Computed values

Calculations on the surface reaction CH3CH2OH* → CH3CH2O* + H* over Ir(111) in the presence of 3.1 adsorbed acac groups per nm² (1.61 nm² cell, acac: acetylacetonate) with harmonic transition-state theory on rev-vdW-DF2 (remark: this method missed its lab check on clean surfaces' barriers; the layer has a lower arrangement that the search missed; the layer rearranges into a lower form than its reference; the search may have missed a lower arrangement of the layer; any barrier to entering the layer is left out) yield a common logarithm of the reaction probability per surface collision from the gas phase at 300 °C, layer blocking not included of -5.7.